Simulation summary

We ran HSE06 hybrid DFT on silicon at the yttrium position next to a hydrogen interstitial defect in cubic yttrium oxide (charge +1, spin 1/2, on the Y site with 6 O at a mean 2.28 Å, about C1 symmetry, nucleus: Y with 6 O at 2.22 to 2.34 Å, 3.57 Å from the atom with the most spin) (remark: this charge is never the stable one; the isotropic part lacks core polarization) and found that its yttrium-89 principal hyperfine coupling closest to zero is -7.24 MHz, its ⁸⁹Y HFC principal value (middle in magnitude) is -7.27 MHz and its largest-magnitude principal value of the ⁸⁹Y hyperfine tensor is -9.14 MHz.
When lanthanum at the aluminum position next to yttrium at the aluminum position in alpha-alumina (charge +2, spin 1, about C1 symmetry, nucleus: Y with 9 O at 2.03 to 2.83 Å, part of the defect, 6.12 Å from the atom with the most spin) is calculated with HSE06 hybrid DFT (remark: the isotropic part lacks core polarization), the yttrium-89 principal hyperfine coupling closest to zero is 2.82 MHz, the ⁸⁹Y HFC principal value (middle in magnitude) is 3.32 MHz and the largest-magnitude principal value of the ⁸⁹Y hyperfine tensor is 3.41 MHz.
When niobium at the zirconium position next to yttrium at the zirconium position in monoclinic zirconia in P2$_1$/c (charge +1, spin 1/2, about C1 symmetry, nucleus: Y with 7 O at 2.18 to 2.36 Å, part of the defect, 2.36 Å from the atom with the most spin) is calculated with HSE06 hybrid DFT (remark: the isotropic part lacks core polarization), the yttrium-89 principal hyperfine coupling closest to zero is 3.12 MHz, the ⁸⁹Y HFC principal value (middle in magnitude) is 3.29 MHz and the largest-magnitude principal value of the ⁸⁹Y hyperfine tensor is 3.58 MHz.